{"compound": "thermal ALD of Ni2Al3 on Al-terminated Ni2Al3(10-11) from NiCl2, then Al(CH3)3", "system": "doses: 10 Pa for 2 s then 100 Pa for 10 s, with 5 s purges", "method": "a mean-field microkinetic model on optB88-vdW//rev-vdW-DF2 (worse than guessing on published processes)", "remark": "this model missed its lab check; growth may be false or begin too cold, as the functionals may put it too far downhill; growth from the precursor alone may be false; saturation is unsure, as dense layers rebuild the surface; self-limited growth, off the film's composition, with solid C favoured; not yet steady", "net Al GPC at 300 °C [atoms/nm²]": 0.68, "net Ni GPC at 300 °C [atoms/nm²]": 1.7}
{"compound": "thermal ALD of CuAl2 on Al/Cu-terminated θ-CuAl2(101) from Cu(P(CH3)3)(acac), then AlH3(N(CH3)3)", "system": "doses: 10 Pa for 2 s then 100 Pa for 10 s, with 5 s purges, acac: acetylacetonate", "method": "a mean-field microkinetic model on rev-vdW-DF2 (worse than guessing on published processes)", "remark": "this model missed its lab check; growth from the precursor alone may be false; the precursor already loosens a ligand as it lands; the model has no sink for the precursor's carbon, so any that stays limits growth; saturation is unsure, as dense layers rebuild the surface; the cycles deposit an excess of the co-reactant's metal, off the film's composition, with solid Al2O3 favoured; the co-reactant alone keeps depositing its own metal", "net Al GPC at 100 °C [atoms/nm²]": 510, "net Cu GPC at 100 °C [atoms/nm²]": 0.15, "net Al GPC at 400 °C [atoms/nm²]": 6e+06, "net Cu GPC at 400 °C [atoms/nm²]": 1.5}
{"compound": "thermal atomic layer deposition of RuAl from sequential pulses of Ru(acac)3 and AlH(CH₃)₂ on the Al/Ru-terminated RuAl(110) surface", "system": "doses: 10 Pa for 2 s then 100 Pa for 10 s, with 5 s purges, acac: acetylacetonate", "method": "a mean-field microkinetic model on RPBE//rev-vdW-DF2 (worse than guessing on published processes)", "remark": "this model missed its lab check; the precursor already loosens a ligand as it lands; the model has no sink for the precursor's carbon, so any that stays limits growth; the cycles deposit an excess of the co-reactant's metal, with solid C favoured; the co-reactant alone keeps depositing its own metal", "net Al GPC at 400 °C [atoms/nm²]": 43, "net Ru GPC at 400 °C [atoms/nm²]": 0.00}
{"compound": "thermal ALD of Al3Sc on Al/Sc-terminated Al3Sc(111) from Sc(N(CH3)2)3, then AlI3, then H2", "system": "doses: 10 Pa for 2 s then 100 Pa for 10 s then 100 Pa for 10 s, with 5 s purges", "method": "a mean-field microkinetic model on r2SCAN+rVV10//rev-vdW-DF2 (worse than guessing on published processes)", "remark": "this model missed its lab check; growth from the precursor alone may be false; the model has no sink for the precursor's carbon, so any that stays limits growth; saturation is unsure, as dense layers rebuild the surface; no growth of Al3Sc, with solid C favoured; that may be false, as this functional puts deposition too far uphill", "net Al GPC at 300 °C [atoms/nm²]": -0.0059}
{"compound": "thermal ALD of NiAl on Al-terminated NiAl(100) from Ni(Me-amd)2, then AlI3, then H2", "system": "doses: 10 Pa for 2 s then 100 Pa for 10 s then 100 Pa for 10 s, with 5 s purges, Me-amd: N,N'-dimethylacetamidinate", "method": "a mean-field microkinetic model on optB88-vdW//rev-vdW-DF2 (worse than guessing on published processes)", "remark": "this model missed its lab check; growth from the precursor alone may be false; the precursor already loosens a ligand as it lands; the model has no sink for the precursor's carbon, so any that stays limits growth; unlimited, CVD-like growth from an endless supply of gas, off the film's composition, with solid C favoured", "net Al GPC at 100 °C [atoms/nm²]": 0.00, "net Ni GPC at 100 °C [atoms/nm²]": 7.3, "net Al GPC at 300 °C [atoms/nm²]": 0.057, "net Ni GPC at 300 °C [atoms/nm²]": 1200}
{"compound": "thermal ALD of Al3Ti on Al-terminated Al3Ti(110) from Ti(C6H6)2, then AlH(CH3)2", "system": "doses: 10 Pa for 2 s then 100 Pa for 10 s, with 5 s purges", "method": "a mean-field microkinetic model on rev-vdW-DF2 (worse than guessing on published processes)", "remark": "this model missed its lab check; the model has no sink for the precursor's carbon, so any that stays limits growth; the cycles deposit an excess of the co-reactant's metal, with solid C favoured; the co-reactant alone keeps depositing its own metal; not yet steady", "net Al GPC at 100 °C [atoms/nm²]": 17, "net Ti GPC at 100 °C [atoms/nm²]": 0.00}
{"compound": "thermal ALD of CuAl on Al/Cu-terminated η2-CuAl(001) (axes b < c < a) from Cu(P(CH3)3)(acac), then AlH(CH3)2", "system": "doses: 10 Pa for 2 s then 100 Pa for 10 s, with 5 s purges, acac: acetylacetonate", "method": "a mean-field microkinetic model on rev-vdW-DF2 (worse than guessing on published processes)", "remark": "this model missed its lab check; growth from the precursor alone may be false; the model has no sink for the precursor's carbon, so any that stays limits growth; saturation is unsure, as dense layers rebuild the surface; by-products leave only because the model's crowding weakens their binding; the cycles deposit an excess of the co-reactant's metal, off the film's composition, with solid Al2O3 favoured; the co-reactant alone keeps depositing its own metal", "net Al GPC at 200 °C [atoms/nm²]": 3500, "net Cu GPC at 200 °C [atoms/nm²]": 2.3, "net Al GPC at 300 °C [atoms/nm²]": 180000, "net Cu GPC at 300 °C [atoms/nm²]": 2.3, "net Al GPC at 400 °C [atoms/nm²]": 2.8e+06, "net Cu GPC at 400 °C [atoms/nm²]": 3.5}
{"compound": "Al₃Ta thermal ALD with alternating TaI₅ and Al(CH₃)₃ pulses, TaI₅ first, on Al-terminated Al₃Ta(110)", "system": "doses: 10 Pa for 2 s then 100 Pa for 10 s, with 5 s purges", "method": "a mean-field microkinetic model on RPBE//rev-vdW-DF2 (worse than guessing on published processes)", "remark": "this model missed its lab check; growth from the precursor alone may be false; saturation is unsure, as dense layers rebuild the surface; growth, off the film's composition, with solid TaC favoured; the amount may depend on the film's assumed reach; the co-reactant alone keeps depositing its own metal", "net Al GPC at 400 °C [atoms/nm²]": 2.5, "net Ta GPC at 400 °C [atoms/nm²]": 4.0}